First-principles data

AlB2-type tungsten diboride by DFT-r2SCAN -> density of electronic states g(E) within roughly 0.4 eV on either side of the Fermi level 0.437 states/eV per atom